Formula; Space group; System; Theory; Remark; Result
cubic perovskite SrFeO3; Pm-3m; N substituting for O, 1 in 24; r2SCAN-L; -; "D(E) averaged from about 0.4 eV below to about 0.4 eV above E_F 0.264 states/eV per atom; spin polarization around the Fermi energy -28.70 %; total spin magnetic moment of the cell 28.21 μB; largest atomic spin magnetic moment 2.884 μB"
CrNiN2; I-42d; (110) slab, 9.1 Å film; PBEsol; -; "D(E) averaged from about 0.2 eV below to about 0.2 eV above E_F 0.589 states/eV per atom; spin polarization around the Fermi energy 15.52 %; largest atomic spin magnetic moment 0.479 μB"
NbMoSeTe3; P3m1; Sb atom occupying a Nb lattice site, 1 in 4; HSE12; -; "total spin magnetic moment of the cell 0.000 μB; largest atomic spin magnetic moment 0.000 μB"
HBiSe2O6; Cc; 2D sheet, 1 layer; r2SCAN+D3(BJ); -; theoretical bandgap 4.32 eV
Zr3C2O; C2/m; -; PBEsol; -; Θ_D (elastic) 662.9 K
Sr2HfTe4; Pbam; (010) slab, 13.1 Å film; HSE06; -; theoretical bandgap 1.45 eV
CaZnGa3; I-4m2; neutral Ga monovacancy (5-fold site), 25-atom cell, from the pure elements; BEEF-vdW; doubtful: it includes the strain energy of another functional's geometry; E_form 0.56 eV
Mg3IrCu2; P-3m1; neutral Cu-on-Mg antisite (next to 5 Cu and 3 Ir), 48-atom cell; PBEsol; -; D(E) averaged from about 0.4 eV below to about 0.4 eV above E_F 0.324 states/eV per atom